First-principles data

## low-density a-InGaZnO4 (ρ = 4.75 g/cm³), Ga atom (bonded to 4 O at 1.82 to 1.87 Å) (the higher in coupling of 2 such), quenched, defect-free, sample ID 3
r²SCAN with semicore states results
remark: such values missed their lab check; a learned potential made the glass
C_Q (e²qQ/h) of ⁷¹Ga: 10.5 MHz

## free-standing TiO2 in the rutile structure (P42/mnm, (100) slab, thickness = 6 cation layers), 2×2 supercell, 3 H2O adsorbed on each surface per 54 Å² cell
r²SCAN on r²SCAN+rVV10 geometries results
remark: the same calculation in r2SCAN+rVV10 missed its lab check
surface energy γ (mean of both faces, relative to the crystal and free H2O at 0 K): -0.05 J/m^2
binding energy per adsorbed H2O relative to the pristine film (negative for favorable binding): -1.090 eV

## fluorite CeO2, Si_i, growth conditions chosen to minimise the dopant's formation energy, Si chemical potential -2.89 eV referenced to the element
r²SCAN with HSE06 band edges results
remark: a lower state may be missing; an unsure finite-size correction; not checked against measurements
ΔEf(q = +4) with the Fermi energy at the VBM: -6.97 eV
formation energy with the Fermi level at midgap: 0.29 eV

## CCHCHCCCHC_ads on iridium (211)
rev-vdW-DF2 results
shortest C–Ir bond length between adsorbate and surface: 1.99 Å
max. C-C bond length (adsorbate): 1.45 Å

## hydroxylated α-Al2O3(0001) with a bridging OH density of 15.3 nm⁻², band of the O-H stretch of hydrogen-bonded OH bonded to two Al (the 2nd highest in wavenumber of 4 such; 3 modes per cell) at the reacting site before the step O-H* + O-MoF5* → (O)2MoF4* + HF (earlier: MoF6 binds at O-H and loses F as HF), lateral cell size 1.4 nm²
r²SCAN+rVV10 results
remark: such values missed their lab check in r2SCAN+rVV10
minimum harmonic wavenumber among the band's modes: 3759 cm^-1
harmonic wave number of the uppermost mode in the band: 3782 cm^-1
ω_harm for an E-field along the surface normal: 3772 cm^-1
ω_harm (E ∥ surface): 3767 cm^-1

## O vacancy near the interface of SiO2 on Si0.75Ge0.25(001) strained to Si, 0.9 Å into the Si0.75Ge0.25 from interface 1, total charge 0, reaction: Si-Si + HF → Si-F + H-Si
HISS + transition-state theory with a kT/h prefactor results
remark: one path at one site in one model; the reactants have a lower arrangement; not checked against measurements
log10 kf (kf in s⁻¹, ZPE-corrected) at 125 °C: 2.8
log10 kf (kf in s⁻¹, ZPE-corrected) at 400 °C: 7.2

## BCl3 adsorbed on the clean Ni(111) surface, associative (non-dissociative) adsorption at 1.20 nm⁻²
r²SCAN+rVV10 results
remark: at best metastable, as a reacted form is lower in r2SCAN+rVV10
Q_Bader(adsorbate), net: -0.61 e
Δφ upon adsorption: -0.20 eV
absolute value of the Hirshfeld magnetic moment on the adsorbate: 0.08 μ_B

## amorphous Si3N4 with 4.3 NH2 and 4.3 NH per nm², H2 adsorbed on a full inhibitor layer of methanesulfonic acid (bound by MeSO3H + NH2* → CH3SO3* + NH3; 3.4 per nm²), 1.16 nm² cell
r²SCAN+rVV10 results
remark: this method missed its lab check on layers' densities and losses; one patch of a glass that a learned potential made; the slab has a lower form
non-dissociative adsorption energy (negative if bound): -0.05 eV

## Zr–Pb pair (neutral atoms, isolated), lowest-energy electronic solution found, interaction potential in units of the bare nucleus–nucleus Coulomb energy
scalar-relativistic r²SCAN results
remark: not checked against measurements
Coulomb screening factor for atoms 0.8 Å apart: 0.0126
Coulomb screening factor for atoms 0.9 Å apart: 0.00869
Coulomb screening factor for atoms 1 Å apart: 0.00613

## Ca4Rh3H12 (space group Im-3m), r2SCAN structure
r²SCAN + spin-orbit coupling + Boltzmann transport with a constant mean free path results
remark: not checked against measurements
transverse Lorentz-force magnetoresistance Δρ/ρ (mean over three axes, B × MFP = 100 T nm): 1.4 %
transverse Lorentz-force magnetoresistance Δρ/ρ (mean over three axes, B × MFP = 1000 T nm): 30 %
ordinary (orbital) longitudinal magnetoresistance averaged over three axes at a field–mean-free-path product of 100 T nm: 0.13 %
ordinary (orbital) longitudinal magnetoresistance averaged over three axes at a field–mean-free-path product of 1000 T nm: 0.98 %

## tantalum silicide (TaSi2) (space group P6222), Co_Ta at the (0001) stacking fault, R = 1/6[2-1-10]
DFT-r2SCAN results
Bader charge on Co at the site closest to the fault plane: 0.04 e
nearest-neighbour distance of Co at the site closest to the fault plane: 2.504 Å
Bader charge of Co far from the fault: 0.03 e
shortest interatomic distance to Co at a site far from the fault: 2.526 Å
V_rel (far from the fault): -5.9 Å3

## gaseous RuOI2, name: diiodooxoruthenium
binary-encounter-Bethe (BEB) theory on Hartree-Fock orbitals with an ωB97M-V threshold results
remark: not checked against measurements; Hartree-Fock's electronic state may differ from DFT's; a ground state's spin is unsure
total electron impact ionisation cross-section at 70 eV: 15.0 Å²
total electron impact ionisation cross-section at 100 eV: 14.3 Å²
total electron impact ionisation cross-section at 200 eV: 11.0 Å²
total electron impact ionisation cross-section at 500 eV: 6.38 Å²
total electron impact ionisation cross-section at 1000 eV: 3.85 Å²

## hydroxylated monoclinic HfO2(-111), with 2.3 terminal OH and 2.3 bridging OH per nm², intact adsorbed ZrCp(NMe2)3, coverage 0.76 per nm²
r²SCAN on r²SCAN+rVV10 geometries results
ΔE_vac relative to the adsorbate-free surface: -1.01 eV

## one Br atom on unsupported monolayer graphene containing a six-atom ring vacancy with substitutional O at its 6 edge sites, translocation transition state
r²SCAN+rVV10 results
M_tot (spin): 0.91 μ_B

## gas-phase dissociation ClNO⁺ (in loosely held pieces) → NO⁺ + Cl
ωB97M-V//ωB97X-D3(BJ) results
remark: not checked against measurements
dissociation energy at 0 K: 0.36 eV

## dipolar dissociation (DD) channel e + Ti(O)H2 → O⁻ + [TiH2]⁺ + e (gas phase, rearranged cation)
ωB97M-V//ωB97X-D3(BJ) results
remark: not checked against measurements; unsure, as CCSD(T) disagrees
thermochemical threshold at 0 K: 12.15 eV

## non-crystalline In–Ga–Zn oxide with [In]:[Ga]:[Zn] = 2:1:1, O atom (bonded to 2 In and 1 Ga; to 1 In, 1 Ga and 1 Zn without the defect; 2.17 Å from the defect) at an O vacancy holding one H (charge -1; as H on metal; the missing O was bonded to 3 In and 1 Ga; nearest metals In at 1.8 Å, In at 2.4 Å, Ga at 2.6 Å, In at 3.5 Å and In at 3.6 Å)
DFT-r2SCAN results
remark: not checked against measurements; a learned potential made the glass; it may ionize in a larger cell; metals trap two of the electrons, and in HSE06 such forms are almost never as stable as charge +1; includes a lasting rearrangement of the glass; without the cell's charged background, about 0.2 eV higher per unit of positive charge; with the core hole its sign may differ
O 1s XPS binding energy shift (initial-state approximation) referenced to the mean of all O sites in the defect-free film: -0.87 eV
initial-state O 1s core-level binding energy shift relative to the same atom in the defect-free structure: -0.60 eV

## bare copper(111), inhibitor layer of HCOOH (bound by HCOOH → CHO2* + ½ H2), lateral cell area: 1.48 nm²
rev-vdW-DF2//r²SCAN+rVV10 results
remark: r2SCAN+rVV10 missed its lab check on layers' densities and losses
coverage-dependent reaction energy per added molecule (0 to 0.7 molecules per nm²): -0.52 eV
coverage-dependent reaction energy per added molecule (0.7 to 1.3 molecules per nm²): -0.56 eV
coverage-dependent reaction energy per added molecule (1.3 to 2 molecules per nm²): -0.61 eV
coverage-dependent reaction energy per added molecule (2 to 2.7 molecules per nm²): -0.55 eV
coverage-dependent reaction energy per added molecule (2.7 to 4 molecules per nm²): -0.54 eV
coverage-dependent reaction energy per added molecule (4 to 4.7 molecules per nm²): -0.56 eV

## BN (space group F-43m), Cl on N's site, charge +1, 1 unpaired electron, no free-carrier scattering, 1e20 defects/cm³
r²SCAN + T-matrix and Boltzmann transport results
remark: this method missed its lab check on dopants that give free carriers; the defect's scattering is probably a little low; leaves out scattering by the defect's spin or reorientation
phonon thermal conductivity at 300 K with defect-induced force-constant changes but no mass difference: 524 W/(m·K)

## the aqueous equilibrium [Ce(HO2)2(H2O)5]⁺ + HO2⁻ ⇌ [Ce(HO2)3(H2O)3] + 2 H2O, ligand, in any protonation state: peroxide
PBE0-D3(BJ)/SMD//B3LYP-D4 with 12 explicit outer waters results
remark: the same calculation in ωB97M-V/SMD missed its lab check; the method's mean absolute error on like measurements is 2.2 log units
log K for binding at 25 °C: 5.4

## Ru(0001), with a quarter layer of O in hcp hollows (2×2), Cl atom (bonded to Zr, and to Ru of the surface; one of 2 alike) of intact adsorbed ZrCl4, coverage 0.99 per nm²
r²SCAN ΔSCF on r²SCAN+rVV10 geometries results
remark: its lab check passed, but had no case like this
chlorine 2p3/2 electron binding energy below the Fermi level after calibration against a single experimental peak: 198.48 eV

## amorphous SiO2 with 4.1 OH/nm², reaction [CHO2]* + Ru(tmm)(CO)3 → [CHO2]Ru(tmm)(CO)2* + CO (Ru(tmm)(CO)3 = tricarbonyl(trimethylenemethane)ruthenium) at a full inhibitor layer of HCOOH (bound by HCOOH + OH* → CHO2* + H2O; 4.1 per nm²), less one molecule per cell,, 1.45 nm² periodic slab, gas held at 10 Pa
transition-state theory on r²SCAN+rVV10 results
remark: not checked against measurements; an unconfirmed saddle; one patch of a glass that a learned potential made; the slab has a lower form; with estimated vibrations
Arrhenius Ea of the reaction from the adsorbed state at 250 °C: 1.70 eV
log10(ν / s⁻¹) of the reaction out of the adsorbed state at 250 °C: 11.9
log k (base 10, k in s⁻¹) for the surface reaction from the adsorbed state at 250 °C: -4.5
log10(k_−1/s⁻¹) for the reverse step at 250 °C: 8.1
log10 of the reactive sticking coefficient at 250 °C: -17.4

## diamond cubic Si (space group Fd-3m), C on Si's site next to N on Si's site, charge 0, spin 1/2, about C3v symmetry, nucleus: N with 3 Si at 1.83 Å, part of the defect, 3.56 Å from the atom with the most spin
PBEsol on HSE06 geometries results
remark: sensitive to the k-mesh; rough, as it's sensitive to the k-mesh
isotropic ¹⁴N hfcc: 8.38 MHz
axial part b of the ¹⁴N hyperfine interaction (A∥ = a_iso + 2b): 0.13 MHz

## interstitial H near the a-Al2O3/a-SiO2 interface, site in a-Al2O3 at 4.9 Å from interface no. 2, bound to 1 O in the +1 state and to 2 Al in the -1 state
HISS results
remark: one site in one model; a metastable level in HSE06; the H stays a proton, with its electrons on the stack's own atoms; the same calculation in HSE06 missed its lab check
Fermi level above the amorphous Al2O3 VBM at which charge states +1 and 0 have equal formation energy: 6.17 eV

## NH2⁺ + MgBr + 2e⁻ fragmentation channel of gas-phase MgBr(NH2) under electron impact
CCSD(T)//ωB97X-D3(BJ) results
remark: not checked against measurements
thermochemical threshold at 0 K: 14.70 eV

## gaseous In(NMe2)3, name: tris(dimethylamido)indium
ωB97M-V without VV10//ωB97X-D3(BJ) results
remark: not checked against measurements
mean static electronic polarizability ⟨α⟩: 21.3 Å3

## clean (100)-oriented TiN surface, reaction Mo(PhEt)2 → Mo(PhEt)* + PhEt* (Mo(PhEt)2 = bis(ethylbenzene)molybdenum) at a full inhibitor layer of 3-hexyne (bound by hexyne → C6H9* + ½ H2; 2.8 per nm²), less one molecule per cell,, 1.78 nm² periodic slab, gas held at 10 Pa
transition-state theory on r²SCAN+rVV10 results
remark: not checked against measurements; from a constrained structure, not a true saddle; the inhibitors move aside, over an unknown barrier; with estimated vibrations
log10(ν / s⁻¹) of the reaction out of the adsorbed state at 250 °C: 12.8
log k (base 10, k in s⁻¹) for the surface reaction from the adsorbed state at 250 °C: -3.2

## CuS2 (space group Pnnm)
DFT-PBEsol results
a-axis lattice constant: 4.6493 Å
b-axis length: 5.7371 Å
c-axis length: 3.5483 Å

## gaseous BFCl, name: chlorofluoroboron
ωB97M-V//ωB97X-D3(BJ) results
B 2s character of the vertically ionized orbital: 37 %
B 2p character of the vertically ionized orbital: 29 %
Cl 3p character of the vertically ionized orbital: 17 %
F 2p character of the vertically ionized orbital: 8 %
contribution from outside the free atoms' occupied shells to the orbital emptied by vertical ionisation: 9 %
RMS radius of the vertically ionized orbital: 1.5 Å

## rutile modification of TiO2, (100) film clamped to the lattice of RhO2, space group Pnn2, the ideal rutile cell's axes
DFT (LDA) results
remark: the same calculation in r2SCAN+rVV10 missed its lab check; the cell is polar, so this may be a frozen ferroelectric's response; r2SCAN+rVV10 missed a lab check of how strain shifts anatase's soft mode; undoped rutile TiO2 comes out much too soft
soft-mode frequency along the a axis: 153 cm^-1
frequency of the b-polarised soft phonon: 164 cm^-1
soft phonon frequency for polarization along c: 186 cm^-1
relative contribution of the soft mode to the lattice dielectric constant along a: 0.94
soft-mode fraction of the ionic dielectric tensor component ε_ion,bb: 0.93
ratio of the soft-mode dielectric strength to the ionic permittivity along c: 0.99

## an O vacancy with added 2 H near the interface of amorphous SiO2 on amorphous InGaZnO4, 6.4 Å into the amorphous InGaZnO4 from interface 1
DFT-r2SCAN results
remark: one site in one model; a metastable level in HSE06; the glass itself may hold the carrier; the passivant doesn't stay bonded at the defect; an unsure charge correction; its depth differs with its charge; the same calculation in HSE06 missed its lab check
Fermi level above the amorphous InGaZnO4 VBM at which charge states +3 and +2 have equal formation energy: 0.58 eV

## H-containing amorphous SiBCN (8 at.% H, simulated as Si28B24N54C8H10), reaction B-N + H2O → B-OH + H-N of one molecule with one B-N bond, bond selected as typical, B–N distance 1.43 Å, first shell of 3 N for the attacked B and 3 B for the leaving N, B–N–B angles involving the bond 111°, 123°
PBE0-D3(BJ) on r²SCAN+rVV10 geometries results
remark: the glass is a bond-switching model; this glass's gap and easiest reactions may be those of defects
calculated band gap at Γ of the host cell before the molecule is added: 4.09 eV
calculated zone-centre energy gap of the cell before the neighbouring molecule reacts: 4.09 eV